BeZn$_{3}$Te$_{4}$ (P$\bar{4}$3m) by r²SCAN -> crystallographic density D$_{x}$ 5.50 g/cm³, energy above the convex hull of competing phases 12 meV/atom, cohesive energy 2.69 eV per atom
CuIn2Se4 (Fd-3m) by r²SCAN+rVV10 -> crystallographic density D$_{x}$ 6.10 g/cm³, energy above the convex hull of competing phases 47 meV/atom, cohesive energy 3.39 eV per atom, density of states at the Fermi level 0.54 per eV per atom
Ni$_{9}$Hf$_{2}$Mg (R$\bar{3}$m) by r²SCAN -> crystallographic density D$_{x}$ 10.22 g/cm³, energy above the convex hull of competing phases 56 meV/atom, cohesive energy 5.01 eV per atom, density of states at the Fermi level 0.63 per eV per atom
Ag$_{3}$SbS$_{4}$ (Pmn2$_{1}$) by r²SCAN -> crystallographic density D$_{x}$ 4.92 g/cm³, energy above the convex hull of competing phases 9 meV/atom, cohesive energy 3.05 eV per atom
Zn$_{8}$Ag$_{3}$Sc (P3m1) by LDA -> crystallographic density D$_{x}$ 8.54 g/cm³, energy above the convex hull of competing phases 34 meV/atom, density of states at the Fermi level 0.38 per eV per atom
IrSb$_{2}$ (P2$_{1}$/c) by r²SCAN -> crystallographic density D$_{x}$ 10.78 g/cm³, energy above the convex hull of competing phases -76 meV/atom, cohesive energy 4.51 eV per atom; vs experimental value: density 10.98 g/cm³ (300 K)
C36 Fe$_{2}$Zr (P6$_{3}$/mmc) by r²SCAN -> crystallographic density D$_{x}$ 7.50 g/cm³, energy above the convex hull of competing phases -79 meV/atom, cohesive energy 5.20 eV per atom, density of states at the Fermi level 0.61 per eV per atom; vs experimental value: Fe2Zr (C15 Laves, Fd-3m): density 7614 kg/m³ (polycrystal, X-ray density)
Sn$_{2}$BeMgAs$_{4}$ (I$\bar{4}$) by r²SCAN+rVV10 -> crystallographic density D$_{x}$ 4.82 g/cm³, energy above the convex hull of competing phases 23 meV/atom, cohesive energy 3.41 eV per atom
Sc$_{5}$SiS$_{4}$ (I4/m) by r²SCAN -> crystallographic density D$_{x}$ 3.46 g/cm³, energy above the convex hull of competing phases 2 meV/atom, cohesive energy 5.54 eV per atom, density of states at the Fermi level 0.40 per eV per atom
BiHf$_{2}$N (P6$_{3}$/mmc) by r²SCAN -> crystallographic density D$_{x}$ 13.70 g/cm³, energy above the convex hull of competing phases 212 meV/atom, cohesive energy 5.82 eV per atom, density of states at the Fermi level 0.40 per eV per atom
RhSe2 (Pnma) by r²SCAN -> crystallographic density D$_{x}$ 7.34 g/cm³, energy above the convex hull of competing phases -34 meV/atom, cohesive energy 4.02 eV per atom, density of states at the Fermi level 0.16 per eV per atom; vs experimental value: RhSe2 (pyrite, Pa-3): density 8.012 g/cm³ (powder, X-ray density)
CrLi$_{8}$O$_{6}$ (P6$_{3}$cm) by r²SCAN -> crystallographic density D$_{x}$ 2.43 g/cm³, energy above the convex hull of competing phases 6 meV/atom, cohesive energy 4.31 eV per atom
TaTe4 (P4/mcc) by r²SCAN+rVV10 -> crystallographic density D$_{x}$ 7.80 g/cm³, energy above the convex hull of competing phases 17 meV/atom, cohesive energy 3.95 eV per atom, density of states at the Fermi level 0.28 per eV per atom
Co$_{3}$Fe$_{2}$Ge (P$\bar{3}$m1) by r²SCAN -> crystallographic density D$_{x}$ 8.62 g/cm³, energy above the convex hull of competing phases 5 meV/atom, cohesive energy 4.77 eV per atom, density of states at the Fermi level 0.17 per eV per atom
Ni3Zn22 (C2/m) by r²SCAN -> crystallographic density D$_{x}$ 7.89 g/cm³, energy above the convex hull of competing phases -1 meV/atom, cohesive energy 1.99 eV per atom, density of states at the Fermi level 0.16 per eV per atom
Mg2AlCr3S8 (R-3m) by r²SCAN -> crystallographic density D$_{x}$ 3.07 g/cm³, energy above the convex hull of competing phases 1 meV/atom, cohesive energy 4.22 eV per atom